compound; symmetry; case; method; remark; surface energy σ [J/m²]
(10-1)-oriented Ba2Sb3 surface; P2_1/c; -; r²SCAN+rVV10; -; 0.52
(10-11)-oriented GeSb4Se7 surface; P-3m1; -; r²SCAN+rVV10; perhaps lowered by a distortion; 0.33
(111)-oriented Ca2Au2Bi surface; Cmmm; -; r²SCAN+rVV10; -; 0.81
(11-20)-oriented TlAgO2 surface; R-3m; -; r²SCAN+rVV10; -; 0.79
(010)-oriented Na3AlAs2 surface; Ibam; -; r²SCAN; -; 0.34
(210)-oriented Ga4SnS4 surface; Pa-3; -; r²SCAN; -; 0.69
(107)-oriented Rb4OI2 surface; I4/mmm; -; r²SCAN; may be polar; 0.18
Ca2AuSi3; Fmmm; (012) surface; r²SCAN; -; 0.99
TiMoB2; Amm2; (113) surface; r²SCAN+rVV10; -; 3.86
(010)-oriented C54 TiGe2 surface; -; -; r²SCAN; -; 1.31
LiNbO3-type MgTiO3; R3c; (10-14) surface, another cut; r²SCAN; may be polar; 2.62
(20-1)-oriented Ag3Sn4Se8 surface; C2/m; -; r²SCAN+rVV10; -; 0.45